Calculated properties

Within LAK on r2SCAN geometries, an In atom (neighbours O at 2.07, 2.08, 2.10, 2.20 and 2.26 Å; nearest metal Zn at 2.91 Å; 4.96 Å from the defect) at an O vacancy holding one H (charge 0; as H on metal; the missing O was bonded to 1 In and 3 Zn; nearest metals Zn at 1.9 Å, Zn at 2.1 Å, Zn at 2.3 Å, In at 2.5 Å and Ga at 3.7 Å) in non-crystalline InGaZnO4 formed by cooling at 270 kelvin per picosecond (remark: a learned potential made the glass; the structure isn't a minimum in HSE06; this form is never the stable one in HSE06) is found to have a s-orbital spin population in the atom's PAW sphere of 0.003 electrons, an α minus β p-electron population in the atom's PAW sphere of 0.006 electrons and an atomic d spin population ρd within the PAW radius of 0.002 electrons.